Simulation summary

crystal & space group & system & method & remark & surface energy [J m-2] \\
\hline
TiAl3-type TaNi$_{3}$ & - & (100)-oriented surface, 3.6 Å slab & r2SCAN+rVV10 & - & 3.26 \\
LaYAgZn & F$\bar{4}$3m & (110)-oriented surface, 15.5 Å slab & HSE06 & doubtful: it includes the strain energy of another functional's geometry & 0.92 \\
Mn$_{2}$FeCo & R3m & (11$\bar{2}$0)-oriented surface, 3.6 Å slab & MACE-MPA-0 (machine-learned potential) & - & 2.48 \\
Zr$_{2}$S & P$\bar{3}$m1 & (11$\bar{2}$0)-oriented surface, 14.1 Å slab & HISS & doubtful: it includes the strain energy of another functional's geometry & 1.87 \\
CuGeO$_{3}$ & P2$_{1}$/c & (010)-oriented surface, 6.8 Å slab & r2SCAN+D3(BJ) & - & 1.35 \\
Sr$_{2}$O$_{5}$I & C2 & (100)-oriented surface, 4.5 Å slab & PBEsol & - & 1.04 \\
MoPd12 & Im-3 & (001) surface, 3.7 Å film & PET-OMat-S (machine-learned potential) & - & 1.62 \\
IrPdSi$_{2}$ & P2$_{1}$/m & (010)-oriented surface, 5.3 Å slab & PET-OMat-S (machine-learned potential) & - & 1.65 \\
La$_{2}$PtAl & R3m & (11$\bar{2}$0)-oriented surface, 13.6 Å slab & LDA & doubtful: it includes the strain energy of another functional's geometry & 1.24 \\
Mg$_{5}$ZnGa$_{6}$ & Immm & (001)-oriented surface, 19.0 Å slab & PBEsol & - & 0.75 \\
W$_{2}$B$_{3}$ & Imm2 & (100)-oriented surface, 9.1 Å slab & PBEsol & - & 3.73 \\
ScGe$_{2}$ & Cmcm & (001)-oriented surface, 5.7 Å slab & r2SCAN+SOC & doubtful: it includes the strain energy of another functional's geometry & 1.30 \\
YSeF & P63/mmc & (11-20) surface, 7.9 Å film & rev-vdW-DF2 & doubtful: it includes the strain energy of another functional's geometry & 0.88 \\
Sc3MnNi2 & P4/mmm & (110) surface, 4.4 Å film & PBEsol & - & 1.36 \\
NpPd3 & P63/mmc & (0001) surface, 21.3 Å film & MACE-MPA-0 (machine-learned potential) & - & 1.13 \\
SrCoRuGe2 & I-4m2 & (100) surface, 8.2 Å film & LDA & doubtful: it includes the strain energy of another functional's geometry & 1.67 \\